Calculations on antipolar orthorhombic (Pbca) Hf0.5Zr0.5O2 with Gd on 6.25% of the cation sites and compensating vacancies on 1.56% of the O sites (clamped to the polar phase's (001) plane at -3% biaxial strain, in its own lowest orientation, one quasi-random Hf15Zr15Gd2O63 cell) with r²SCAN (remark: not checked against measurements) yield a shortest cell edge in the pseudocubic setting of 4.918 Å, an intermediate pseudocubic lattice constant of 5.126 Å and a maximum pseudocubic lattice parameter of 5.317 Å.
Calculations on the reaction cyclo[CH(O)CH2CHCHCHCH]* + O* → cyclo[CH(O)CHCHCHCHCH]* + OH* on Rh(111) with optB88-vdW//rev-vdW-DF2 (remark: not checked against measurements) yield a reaction energy for separately adsorbed reactants and products of -0.18 eV.
With r²SCAN, we obtain for an O atom (of a hydroxyl; neighbours Zn at 2.03 Å (which has 4 O), In at 2.29 Å (5 O); H at 0.988 Å; 0.99 Å from the defect) at interstitial H (charge -1; as a hydroxyl; nearest metals In at 2.6 Å, Zn at 2.6 Å, In at 2.7 Å, Zn at 2.7 Å and In at 2.8 Å) in amorphous In-Ga-Zn oxide (In:Ga:Zn = 5:1:6) (remark: such values missed their lab check; a learned potential made the glass; the structure isn't a minimum in HSE06; it may ionize in a larger cell; metals trap two of the electrons, and in HSE06 such forms are almost never as stable as charge +1) a ¹⁷O C_Q of -5.39 MHz and a ηQ of 0.52.
Calculations on a C atom (bonded to 3 C and N) of intact adsorbed tBuNH2 on bare (100)-oriented silicon surface with asymmetric dimers in a primitive (2×2) pattern (coverage 0.85 × 10¹⁴ cm⁻²) with HSE06 ΔSCF on r2SCAN+rVV10 geometries (remark: not checked against measurements) yield a core-level C 1s binding-energy shift (relative to C bonded to N and 3 C in gaseous tBuNH2) of 0.55 eV.
With PBE0-D3(BJ)/SMD//B3LYP-D4 with 12 explicit outer waters, we obtain for the aqueous equilibrium [WO2(OH)2(H2O)2] + C2H2O4 ⇌ [WO(C2O4)(OH)2(H2O)] + 2 H2O (ligand, in any protonation state: oxalate) (remark: not checked against measurements, and ωB97M-V/SMD's mean absolute error on binding constants is 1.8 log units; a species often fell apart among outer waters) a log K at 25 °C of 5.7.
Calculations on an O atom (of a hydroxyl; neighbours Ga at 2.05 Å (which has 5 O), Ga at 2.09 Å (6 O), In at 2.38 Å (5 O); H at 0.969 Å; 0.97 Å from the defect) at interstitial H (charge -1; as a hydroxyl; nearest metals Ga at 2.3 Å, Ga at 2.4 Å, Ga at 2.5 Å, In at 2.5 Å and In at 2.8 Å) in a-InGaZnO (In:Ga:Zn = 2:3:1) with r²SCAN (remark: not checked against measurements; a learned potential made the glass; it may ionize in a larger cell; metals trap two of the electrons, and in HSE06 such forms are almost never as stable as charge +1; without the cell's charged background, about 0.2 eV higher per unit of positive charge; with the core hole its sign may differ) yield an initial-state contribution to the O 1s binding energy shift from the average over O atoms in the defect-free film of 0.08 eV and an initial-state O 1s core-level shift (CLS) from the same atom's binding energy in the pristine structure of 0.41 eV.
With r2SCAN+rVV10 on rescaled r2SCAN geometries, we obtain for interstitial O (O_i) in cubic trinickel silicide (Pm-3m) (O absorbed from O2 gas into its preferred site, coordinated to 1 Si and 3 Ni) (remark: not checked against measurements) a heat of solution without zero-point correction of 0.94 eV and a dissolution energy with r2SCAN zero-point correction of 1.01 eV.
Calculations on an ordered monolayer of the alkyne C12H5F17 (R-C≡CH → RCC* + ½ H2, R = 1H,1H,2H,2H-perfluorodecyl) on W(110) (clean surface) (3.54 × 10¹⁴ molecules/cm², 1 per cell) with optB88-vdW on rev-vdW-DF2 geometries (remark: not checked against measurements; noisy by about 0.05 eV) yield a bare-surface work function Φ0 of 5.05 eV.